First-principles data

low-cristobalite SiO$_2$(101) (single-silanol coverage: 4.9 nm⁻²), band of the symmetric C-H stretch of CH3 bonded to O (3 modes per cell) at the reacting site before the step O-Hf(OMe)3* + H2S → O-Hf(OMe)2(SH)* + MeOH (earlier: Hf(OMe)4 monomer binds at O-H and loses OMe as MeOH), 1.6 nm² cell; DFT-PBEsol (remark: not checked against measurements); infrared intensity (per cell, field normal to the surface): 100 km/mol